First-principles data

[DFT (PBEsol)] alpha-Li6O6U: calculated minimum vertical band gap = 2.209 eV
[r2SCAN meta-GGA] Sr2ZrPbO6 (strontium zirconium lead oxide) in Pmma: energy relative to the ordered C2/m structure = 2.016 meV per atom
[optB86b-vdW] PbTi2GeO6 in Fm-3m, at 8 GPa: hole effective mass mh* harmonically averaged over directions = 0.423 m_e
[DFT (PBEsol)] ScMn2Ge4 (scandium manganese germanide) in I4/mmm (remark: doubtful: the cell is unstable against strain in DFT): stiffness matrix element C11 = 113.2 GPa, stiffness matrix element C12 = 140.4 GPa, stiffness matrix element C13 = 42.50 GPa, stiffness matrix element C33 = 182.7 GPa, stiffness matrix element C44 = -3.99 GPa
[PET-MAD-S 1.6+D3(BJ) (machine-learned potential)] MgZn3Se4 (magnesium zinc selenide) in P-43m, in the MgZn3Po4 lattice: longitudinal acoustic velocity (polycrystalline average) = 2.683 km/s, transverse elastic wave velocity in the polycrystal = 1.735 km/s, elastic-constant Debye temperature TD = 178.1 K
[DFT (PBEsol)] C6HfSi2Ti3 in P3m1, +0.8% uniaxial deformation along [11-20] (remark: doubtful): me* = 0.75 m_e
[HSE06 hybrid DFT] CdPb3S2Se2 in R3m, under biaxial strain of -2.25% in the (11-20) plane: calculated band gap = 0.95 eV
[HSE06 hybrid DFT] HgMg3Se2Te2 in Amm2: volume per atom = 30.4 Å³ per atom
[r2SCAN meta-GGA] FeMnO3 in P21/m, at 8 GPa: volume per atom = 9.7 Å³ per atom
[DFT (PBEsol)] Y2InC (yttrium indium carbide) in P6_3/mmc: volume per atom = 22.2 Å³ per atom
[v2-sregTM] Co7Al in Fm-3m, +0.8% biaxial strain in the (001) plane: DOS near EF (about ±0.2 eV) = 0.682 states/eV per atom, electron spin polarization in an energy window around EF = -40.92 %, largest local magnetic moment (spin contribution) = 1.657 μB
[HSEsol] Cr3NbHf2N6 (chromium niobium hafnium nitride) in P3m1, pressure: 5 GPa: total magnetic moment per atom = 0.61 μB per atom
[DFT-LDA] Rh, ε_biax = +2% in the (110) plane, all other strains zero: DOS near EF (about ±0.2 eV) = 1.426 states/eV per atom, average vF = 5.698 10⁵ m/s
[OFR2] V2NiRu7Si6 (vanadium nickel ruthenium silicide) in Fmm2, under biaxial strain of -1.5% in the (001) plane: DOS near EF (about ±0.4 eV) = 0.546 states/eV per atom
[DFT (PBEsol)] Ca2HfGeO6 in I4/m (remark: doubtful: two programs disagree under PBEsol): index of refraction n for 193 nm light = 2.531, extinction coefficient at 193 nm = 1.219
[DFT (PBEsol)] La2NiCuSi4 (lanthanum nickel copper silicide) in Amm2, ε_biax = +2.4% in the (001) plane, all other strains zero: DOS near EF (about ±0.2 eV) = 0.308 states/eV per atom, E(ε) − E(0) = 14.75 meV per atom, mean in-plane normal stress in the tension-positive convention = 5.261 GPa
[DFT-LDA] Pt2ReSSe5 in P3m1: DOS near EF (about ±0.2 eV) = 0.467 states/eV per atom, electron spin polarization in an energy window around EF = 43.74 %, largest local magnetic moment (spin contribution) = 0.912 μB
[r2SCAN meta-GGA] As3Ga8P4Sb in P3m1: volume per atom = 22.2 Å³ per atom
[OFR2] Zr-Mn-Pd compound ZrMn2Pd9 in P4/mmm, -1.2% uniaxial deformation along [100]: total magnetic moment per atom = 0.72 μB per atom
[DFT (PBEsol)] Zr-Fe-Co compound Zr3Fe2Co in P4/mmm: ΔHf = -0.27 eV/atom
[r2SCAN meta-GGA] Hf-Rh-Ga compound HfRhGa in Pnma: DOS near EF (about ±0.4 eV) = 0.445 states/eV per atom
[DFT-LDA] MgGeO2 in I4mm: ΔHf = -2.02 eV/atom
[DFT-LDA] C2Hf3S2Ti in P-3m1, P-3m1 atomic arrangement with 5% mixed pairs (remark: doubtful: it includes the strain energy of another functional's geometry): energy relative to the ordered P3m1 structure = -0.779 meV per atom
[PET-OMat-S (machine-learned potential)] TaRhCoZn in F-43m: ΔHf = -0.36 eV/atom
[TASK] KZnCoH6 (potassium zinc cobalt hydride) in P312, pressure: 5 GPa: hole effective mass mh* harmonically averaged over directions = 2.438 m_e
[DFT (PBEsol)] Cd4S2SeTe in I-42m: volume per atom = 27.8 Å³ per atom
[DFT (PBEsol)] Zr2CrWN4 (zirconium chromium tungsten nitride) in C2/m: volume per atom = 10.4 Å³ per atom
[HSE06 hybrid DFT] IrGa2O6 (iridium gallium oxide) in Pnnm, +2% uniaxial deformation along [100] (remark: doubtful: the average over energy may be far from the value at the Fermi level itself, and can even change the other way): DOS near EF (about ±0.4 eV) = 0.126 states/eV per atom
[SevenNet-0 (machine-learned potential)] InBNSb in P3m1 (remark: doubtful: it relaxed to a cell whose proportions differ from the given one's by over 8%; without LO-TO splitting): highest optical phonon frequency at Γ = 1428 cm^-1
[PET-OMat-S (machine-learned potential)] BaLa2Ir in R-3m: bulk modulus = 19 GPa
[BEEF-vdW] LuAgO2 (lutetium silver oxide) in P6_3/mmc: calculated minimum vertical band gap = 2.298 eV
[HSE06+D3(BJ)] TiSn4S4Se6 in P3m1: energy at which optical absorption first reaches 10 per micrometre = 2.284 eV, reflectivity R(λ = 589 nm) = 29.55 %, index of refraction n for 589 nm light = 3.338, extinction coefficient at 589 nm = 0.366, index of refraction n for 193 nm light = 2.572, extinction coefficient at 193 nm = 2.176